When Sr2Ga3Ge in Fmmm is calculated with r²SCAN, the interband ε2 (0.5 eV) is 39, the interband ε2 (0.75 eV) is 9.1, the interband ε2 (1 eV) is 8.3, the interband ε2 (1.25 eV) is 12, the interband ε2 (1.5 eV) is 11 and the interband ε2 (2 eV) is 20.

When Zr4MnIr3 in I4/mmm is calculated with r²SCAN, the width of hyperbolic range is 0.00 eV and the mean interband ε2 from 800 to 2500 nm is 48.